- Si2CN4 in Aea2, Rh substitutional on Si: r2SCAN Bader charge of the Rh atom (defect charge +2) 1.40 e, Bader charge of the Rh atom (defect charge +1) 1.35 e, Bader charge of the Rh atom (defect charge 0) 1.26 e, Bader charge of the Rh atom (defect charge -1) 1.11 e, Bader charge of the Rh atom (defect charge -3) 0.61 e, Bader charge of the Rh atom (defect charge -4) 0.57 e
- InAl3As4 in P-43m, Rh substitutional on In, chemically ordered alloy: r2SCAN (remark: this charge state isn't settled) Bader charge of the Rh atom (defect charge 0) 0.01 e
- HfZrO4 in Cmmm, Rh substitutional on Zr: r2SCAN Bader charge of the Rh atom (defect charge -5) -0.18 e